CdThNAs (R-3m), S(N) center, 1 out of 8
functional: r2SCAN meta-GGA
cell length a: 4.244 Å
unit cell dimension c: 33.09 Å
average bond length at the dopant site (4 nearest neighbors): 2.733 Å
volume change per atom: 2.781 %

barium orthogermanate (I4/mmm), (001) face, t_film = 12.9 Å
functional: HSE06 hybrid DFT
electron affinity χ: 0.64 eV

TiZr2GeO8 (I-4), Zr(i) (q = 0) center, 24-atom supercell
functional: B1WC
computed widest DOS gap near the Fermi level E_F: 2.638 eV
computed highest occupied to lowest unoccupied eigenvalue gap: 1.708 eV
total magnetic moment per cell: 0.000 μ_B
largest local spin magnetic moment μ_spin: 0.847 μ_B

ZnSrSi (P6_3/mmc), Ge(Si) center, 1 out of 8
functional: DFT (PBEsol)
N(E) within ~0.4 eV of E_F: 0.294 states/eV per atom

InNbHf (I4mm), (110) face, t_film = 17.5 Å
functional: r2SCAN+D3(BJ)
computed energy band gap: 0.00 eV

Sn3CdSe4 (R-3m), V(Se) (q = 0) center (next to 3 Cd and 3 Sn), 32-atom supercell
functional: r2SCAN-L
computed highest occupied to lowest unoccupied eigenvalue gap: 0.038 eV

In2SiS (P-4m2)
functional: DFT-LDA
c44: 33.15 GPa
Voigt-Reuss-Hill Poisson ratio ν_VRH: 0.305
longitudinal sound speed in the polycrystalline material: 4.459 km/s
polycrystalline shear wave velocity: 2.362 km/s
elastic Debye temperature θ_D: 263.9 K

CsRbK2Pt2Te4 (C2)
functional: DFT (PBEsol)
remark: doubtful
average electron effective mass: 0.44 m_e